Calculated properties

r2SCAN ΔSCF on r2SCAN+rVV10 geometries predicts that a surface Hf atom (bonded to 5 O and N, and to O of the adsorbate; 1.2 Å below the adsorbate-free surface's top heavy atom) beside intact adsorbed iPrOH on amino-functionalized (001) facet of monoclinic-phase HfO2, carrying 3.8 NH2 bridges and 3.8 OH bridges per nm² (adsorption density 0.95 nm⁻²) (remark: its lab check passed, but had no case like this; the surface is metastable, as it has a lower form; its calibration, in a metal, may not carry over; less sure for a transition metal in a compound) has a Hf 4f7/2 core ionization energy (relative to the vacuum level of the surface with no adsorbate, calibrated using one experimental peak) of 20.65 eV.